First-principles data

diantimony trisulfide (R-3m, No. 166), -0.5% biaxial strain in the (0001) plane by rVV10 → E_strain 0.401 meV atom⁻¹, mean in-plane stress σ_∥ (positive = tensile) -0.515 GPa
Cu2SSe (P3m1) by DFT-PBEsol → near-Fermi-level density of states (DOS, window half-width ≈ 0.4 eV) 0.303 states/eV per atom
CdCuO₂ (P4/mmm, No. 123) by DFT (LDA) → mean atomic volume 10.9 A^3/atom
HfZr4V2N7 (Cm) by PET-MAD-S 1.6 (machine-learned potential) → formation energy -1.69 eV/atom
mercury diiodide, nanosheet by DFT-r2SCAN → electron affinity χ 4.26 eV
LiNbS₃ (R3c, No. 161) by SevenNet-0+D3(BJ) (machine-learned potential) (remark: without LO-TO splitting) → highest phonon wavenumber at q = 0 (without LO–TO splitting) 451 cm-1
Ni2Cu2N (P4/mmm) by DFT-HSE06 → theoretical bandgap 0.00 eV
V₂NbCN₂ (Pm, No. 6) by rVV10 → formation energy -0.75 eV/atom
TiPtNi₂Si₄ (Pm, No. 6), at 15 GPa by DFT (LDA) (remark: doubtful: the average over energy may be far from the value at the Fermi level itself, and can even change the other way) → near-Fermi-level density of states (DOS, window half-width ≈ 0.2 eV) 0.510 states/eV per atom
ordered In₀.₅Ga₀.₅Se₀.₅Te₀.₅ (P-6m2, No. 187) by PBE+D3(BJ) (remark: doubtful: the gap is so narrow that the bands may be inverted) → harmonic average of the effective mass of holes over crystal directions 0.077 mₑ
elemental bismuth (P4/nmm, No. 129) by DFT-PBE (remark: doubtful) → near-Fermi-level density of states (DOS, window half-width ≈ 0.2 eV) 0.653 states/eV per atom, relative energy vs. the Pm-3m polymorph -16.54 meV atom⁻¹
Hf₂ZrC₂N (P3m1, No. 156), -1.2% biaxial strain in the (0001) plane by DFT (LDA) → near-Fermi-level density of states (DOS, window half-width ≈ 0.2 eV) 0.171 states/eV per atom
zinc silicon nitride (P-6m2, No. 187) by PBE+D3(BJ) → near-Fermi-level density of states (DOS, window half-width ≈ 0.2 eV) 0.273 states/eV per atom, Fermi velocity averaged over the Fermi surface 5.005 10⁵ m/s
Si₂TeO₃ (C2, No. 5) by MACE-MPA-0 (machine-learned potential) → formation energy -2.02 eV/atom
Ge2ZnO3 (P4mm) by rev-vdW-DF2 → formation energy -1.16 eV/atom
SrMgHfZrO₆ (Pmm2, No. 25), at 4 GPa by HSE06@PBE → theoretical smallest valence-to-conduction band gap at the same k-point 4.832 eV